[DFT (PBE)] Pt2Si3 (P63/mmc), neutral Vac_Si (4-fold site), 30-atom simulation cell: mean radial shift ⟨Δr⟩ of the defect's first neighbours (negative if inward) = 0.055 Å, maximum displacement of a host atom from its unrelaxed position = 0.124 Å
[DFT (PBEsol)] IrPtNi2Si4 (Pm), neutral Vac_Ni (site 1 of 2), 32-atom simulation cell: mean radial shift ⟨Δr⟩ of the defect's first neighbours (negative if inward) = -0.019 Å, maximum displacement of a host atom from its unrelaxed position = 0.078 Å
[DFT (PBEsol)] HfTiN2 (P4/mmm), neutral Vac_Hf, 32-atom simulation cell: mean radial shift ⟨Δr⟩ of the defect's first neighbours (negative if inward) = 0.015 Å, maximum displacement of a host atom from its unrelaxed position = 0.105 Å
[DFT (PBE)] Si2GeSn (Cm), neutral Ge vacancy (next to 2 Ge and 2 Si), 36-atom cell: mean radial shift ⟨Δr⟩ of the defect's first neighbours (negative if inward) = -0.354 Å, maximum displacement of a host atom from its unrelaxed position = 0.624 Å